At the a collision-limit estimate on ωB97M(2)//PBE0-D3(BJ) level, the gas-phase reaction FeCpMe(CO)2 → FeMe(CO)2 + Cp (remark: not checked against measurements; far from the other functionals; a ground state's spin is unsure) shows a maximum possible log10 k∞ at 200 °C, k∞ in s⁻¹ of -41.2, a maximum possible log10 k∞ at 300 °C, k∞ in s⁻¹ of -30.1 and a maximum possible log10 k∞ at 400 °C, k∞ in s⁻¹ of -22.2.

At the rev-vdW-DF2 level, the band of the twist of NH2 bonded to two Si (mixed with the Mo-N stretch of N bonded to Mo and Si; Si-N stretch of N bonded to Mo and Si; the lower in wavenumber of 2 such; one mode per cell) at the reacting site after the step N-MoF5* + N2H4 → N-MoF4(NHNH2)* + HF (earlier: MoF6 binds at N-H and loses F as HF; one surface proton had also moved) on NH2/NH-terminated β-Si3N4(0001) (6.0 NH2 nm⁻², 6.0 NH nm⁻²) (computational cell 1.5 nm² in area) (remark: such values missed their lab check in r2SCAN+rVV10; the product may have lower forms) shows a harmonic vibrational frequency of 1063 cm-1.

At the B2GP-PLYP-D3(BJ)//ωB97X-D3(BJ) level, gaseous MeC≡CMe (name: 2-butyne) shows a vertical IE of 9.67 eV and an adiabatic ionization energy (AIE) of 9.36 eV.

According to PBE0-D3(BJ), gaseous Co(dmae)2 (dmae: 2-dimethylaminoethoxo) has a distance from the central Co to the ligand O atom of 1.822 angstrom, a distance from the central Co to the ligand N atom of 1.972 angstrom, an IAO partial charge of the central Co atom of 0.93 e and a QTAIM atomic charge q(Co) at the central atom of 1.05 e.

According to PBE0-D3(BJ)/SMD//B3LYP-D4 with no outer waters, the aqueous conversion of [BiF(OH)(H2O)3]⁺ (distorted square pyramidal, singlet) to [BiF(OH)(H2O)2]⁺ (seesaw, singlet) (balancing H2O in the liquid state) (remark: not checked against measurements) has a standard Gibbs free energy change at 25 °C of 2.0 kJ mol⁻¹.

At the DLPNO-CCSD(T)/CBS//B3LYP-D4 plus ωB97M-V/SMD solvation with no outer waters level, [Ge(OH)4](aq) + C2H5NO2 ⇌ [Ge(C2H4NO2)(OH)3(H2O)](aq) (ligand, in any protonation state: glycinate) (remark: not checked against measurements, and ωB97M-V/SMD's mean absolute error on binding constants is 8.1 log units) shows a decimal logarithm of the equilibrium constant K at 25 °C of -5.3.

According to scalar-relativistic r2SCAN, a neutral Mg atom interacting with a neutral Nb atom in vacuum (sign convention: + for a positive Nb end, state: lowest found) has a dipole moment μ at an interatomic distance of 1.1 Å of 1.23 D, a dipole moment μ at an interatomic distance of 1.2 Å of 1.49 D, a dipole moment μ at an interatomic distance of 1.3 Å of 1.64 D, a dipole moment μ at an interatomic distance of 1.4 Å of 1.81 D, a dipole moment μ at an interatomic distance of 1.5 Å of 1.47 D and a dipole moment μ at an interatomic distance of 1.6 Å of 1.42 D.

According to rev-vdW-DF2//r2SCAN+rVV10, the etch step *AlH + *H → AlH2(g) (the Al is an adatom, and takes H from the terrace) on Al(111) with a terrace H coverage of 3.6 nm⁻² (periodic surface cell, 1.10 nm² in area) (remark: not checked against measurements; the open-shell product is less sure) has a largest cumulative energy rise from any state to a later one on the reaction and desorption pathway of 2.32 eV.

At the r2SCAN+rVV10//rev-vdW-DF2 level, RuF4* dissociation into RuF3* and F* on Al-terminated RuAl(100) with 7.4 preadsorbed C atoms per nm² (slab area 1.07 × 10⁻¹⁴ cm² per cell) (remark: the same calculation in rev-vdW-DF2 missed its lab check on clean surfaces' barriers; the layer has a lower arrangement that the search missed; the surface itself rearranges; the layer rearranges into a lower form than its reference; the search may have missed a lower arrangement of the layer; further bonds break past the saddle) shows a transition-state energy relative to that on the clean surface, both referenced to the gas phase of -0.08 eV.

According to transition-state theory on rev-vdW-DF2//r2SCAN+rVV10, the reaction MoO2Cl2 → MoO2Cl* + Cl* on clean TiC(100) surface (cell footprint 1.21 nm², gas pressure set to 10 Pa) (remark: this method missed its lab check on sticking probabilities; the product can fall back, so it assumes a further step that takes 1 s; the saddle may be that of another motion) has a log₁₀ of the net reaction rate per surface site (s⁻¹) at 150 °C, side reactions ignored of -9.8, a log₁₀ of the net reaction rate per surface site (s⁻¹) at 250 °C, side reactions ignored of -7.6, a log₁₀ of the net reaction rate per surface site (s⁻¹) at 350 °C, side reactions ignored of -6.2 and a log₁₀ of the net reaction rate per surface site (s⁻¹) at 450 °C, side reactions ignored of -5.1.

According to B2GP-PLYP-D3(BJ)//ωB97X-D3(BJ), gaseous W(PF3)2⁺ (quartet, cation of: bis(trifluorophosphine)tungsten) (remark: a ground state's spin is unsure) has a quartet-to-sextet electronic energy change of 0.18 eV.

At the optB88-vdW//r2SCAN+rVV10 level, the reaction [C6H5S]* + Ru(EtCp)2 → EtCp* + [C6H5S]Ru(EtCp) (Ru(EtCp)2 = bis(ethylcyclopentadienyl)ruthenium) at a full inhibitor layer of benzenethiol (bound by PhSH → C6H5S* + ½ H2; 5.4 per nm²), less one molecule per cell, on clean (111) facet of Cu (1.48 nm² of surface per supercell) (remark: not checked against measurements; the separated products may be too high) shows a ΔE_rxn (separated reactants → separated products) of 2.36 eV.